Calculated properties

PBE run on Hg3Mn [P4/mmm] finished: net magnetic moment μ = 0.00 μB per atom
EAM (force field) run on Mo2Ni9Ti [R3m], +1% uniaxial strain along [0001] finished: strain energy per atom = 0.904 meV per atom, uniaxial tensile stress (negative in compression) = 2.377 GPa
PBEsol run on Mg4SSeTe2 [Amm2] finished: heat of formation = -1.03 eV atom⁻¹
PBEsol run on In6S5Te, two-dimensional (2D) nanosheet finished: lattice constant a = 6.752 Å, average nearest-neighbor distance ⟨dNN⟩ = 2.543 Å, thickness t measured between outermost atomic centres = 5.502 Å, shortest S nearest-neighbour distance = 2.509 Å, maximum distance from S to its first-shell neighbors = 2.530 Å
PBE run on Mg3S2Te [P3m1] finished: second-order elastic constant C13 = 28.85 GPa, second-order elastic constant C33 = 81.18 GPa, second-order elastic constant C44 = 13.21 GPa, ν_VRH = 0.337, aggregate compressional wave velocity VP = 4.941 km/s, transverse wave speed cT in a polycrystalline solid = 2.448 km/s
SCAN run on B2GaN2P [Amm2] finished: computed energy band gap = 1.21 eV
PBE+U run on Mn4AuNi3O12 [Im-3] finished: lattice constant a = 7.382 Å
r2SCAN+rVV10 run on CuNiSn2 [P-3m1] finished: electronic DOS in a window of about ±0.2 eV centered on the Fermi energy = 0.382 states/eV per atom, average Fermi velocity = 8.849 10⁵ m/s